Computed values

Q: What does DD-RSH-CAM give for an iridium atom occupying an aluminum lattice site (IrAl) in ordered Ga$_{0.75}$Al$_{0.25}$P in P$\bar{4}$3m (ordered alloy)?
A: The distance from the Ir atom to its nearest neighbour, P (charge -1) is 2.31 Å, the displacement of the Ir atom from the lattice site (charge -1) is 0.01 Å, the distance from the Ir atom to its nearest neighbour, P (charge -2) is 2.28 Å and the displacement of the Ir atom from the lattice site (charge -2) is 0.19 Å.